First-principles data

crystal, symmetry, case, functional, remark, result
the Si adatom on Si-terminated ThSi2-type LaSi2(101), -, ideal cut, RPBE + transition-state theory with r2SCAN vibrations, "the same calculation in r2SCAN missed its lab check on pure metals' adatoms; its lowest form is Si vacancy plus 2 × Si adatom; a lower path may exist; another, rearranged cut of this plane is lower; this ideal face wouldn't be stable in equilibrium", log10 of the defect diffusion coefficient in cm²/s at 300 °C perpendicular to [010] -14.9
C2H2* dissociation to CHC* + H* at the (10-15) surface of ruthenium, -, -, harmonic transition-state theory on optB88-vdW//rev-vdW-DF2, the same calculation in rev-vdW-DF2 missed its lab check on barriers, "log10 of the forward rate constant in s⁻¹ at 200 °C 12.3; log10 of the forward rate constant in s⁻¹ at 300 °C 12.5; log10 of the forward rate constant in s⁻¹ at 400 °C 12.6; log10 kb (s⁻¹ per site, unit coverages) at 300 °C 6.9; log10 of the reaction probability per gas-surface collision at 300 °C 0.0"
TiSi2, Cmcm, "hydrogen at an interstitial site (H_i), most favorable position, H surrounded by 2 Si and 2 Ti atoms", r2SCAN, -, partial charge on hydrogen from Bader analysis -0.68 e; volume of the H atom's Bader basin 4.7 Å^3
reaction Mo(PhEt)* → Mo(cyclo[C(CHCH3)CHCHCHCHCH])* + H* on Mo(321), -, PhEt: ethylbenzene, harmonic transition-state theory on RPBE//rev-vdW-DF2, "the barrier may be too low, as DFT didn't follow the whole path", "log10 of the forward rate constant in s⁻¹ at 200 °C 12.5; log10 of the forward rate constant in s⁻¹ at 300 °C 12.7; log10 of the forward rate constant in s⁻¹ at 400 °C 12.8; log10 kb (s⁻¹ per site, unit coverages) at 300 °C 4.6"
Cu, Fm-3m, S trapped at a vacancy, r2SCAN, not checked against measurements, common logarithm of the vacancy content per matrix atom that puts half of the S in S–vacancy complexes at 100 °C -44.0; common logarithm of the vacancy content per matrix atom that puts half of the S in S–vacancy complexes at 400 °C -24.9; common logarithm of the vacancy content per matrix atom that puts half of the S in S–vacancy complexes at 800 °C -16.0
gaseous Fe(CO)4(NCMe), -, NCMe: acetonitrile, PBE0-D3(BJ), -, "shortest Fe-C distance, centre to ligand 1.761 Å; max. Fe-C bond length (central atom to ligand) 1.790 Å; d(Fe-N), centre to ligand 1.922 Å; q(Fe) of the central atom, IAO 0.56 e; QTAIM charge on the central Fe 0.80 e"
In-Zn-O in the amorphous phase (In:Zn at. ratio 1:3), -, "O atom (bonded to 4 Zn; 3.21 Å from the defect) at interstitial H (charge +1; as a hydroxyl; nearest metals Zn at 2.1 Å, Zn at 2.4 Å, In at 2.6 Å, In at 2.7 Å and Zn at 2.7 Å)", LAK on r2SCAN geometries, such values missed their lab check; a learned potential made the glass; includes a lasting rearrangement of the glass, electric quadrupole coupling constant C_Q of the O-17 nucleus 3.85 MHz
Pt7Cu, Fm-3m, -, r2SCAN, not checked against measurements, electron-phonon coupling strength λ 0.467; transport e-ph coupling strength λtr 0.474; logarithmic average phonon frequency ω_log 11.3 meV